crystal & symmetry & case & method & density of states within about 0.2 eV of the Fermi level [states/eV per atom] & energy relative to the unstrained cell [meV/atom] & mean in-plane stress, positive in tension [GPa] \\
\hline
trigonal In2AlP3 (indium aluminum phosphide) & P-3m1, no. 164 & ε_biax = -1% in the (0001) plane & r2SCAN+rVV10 & 0.433 & 1.685 & -1.539 \\